Simulation summary

V_O near the interface of SiO$_2$ on Si$_{0.75}$Ge$_{0.25}$(001), Si$_{0.75}$Ge$_{0.25}$ lattice-matched in plane to Si, 4.5 Å into the amorphous SiO2 from interface 2, at a site bonded to 2 Si by HISS (remark: one site in one model; shallow levels aren't counted) → stable charge from the valence band maximum to the conduction band minimum of Si$_{0.75}$Ge$_{0.25}$ 0.00 e
Si_DB–Br complex (Si back-bonded to Ge, O and Si) close to the interface of the HfO$_2$/SiO$_2$ bilayer with Si$_{0.75}$Ge$_{0.25}$(001) fully strained to Si, 0.6 Å into the Si0.75Ge0.25 from interface 1, the upper (001) face of Si0.75Ge0.25 against SiO2 by HISS (remark: one site in one model; shallow levels aren't counted; a lower structure may be missing) → stable charge from the valence band maximum to the conduction band minimum of Si$_{0.75}$Ge$_{0.25}$ 0.00 e